DFT results

We ran r2SCAN on CeAl2Ge2 in No. 164 and found that its volume is 22 Å³/atom.